LAK on r2SCAN geometries predicts that an O atom (bonded to 1 In and 2 Ga; 3.09 Å from the defect) at interstitial H (charge +1; as a hydroxyl; nearest metals In at 2.6 Å, Zn at 2.7 Å, Zn at 2.7 Å, Zn at 2.7 Å and Ga at 3.3 Å) in InGaZnO₄ (amorphous, low density, 5.24 g/cm³) (remark: such values missed their lab check; a learned potential made the glass) has a ¹⁷O quadrupolar coupling constant C_Q of 4.94 MHz.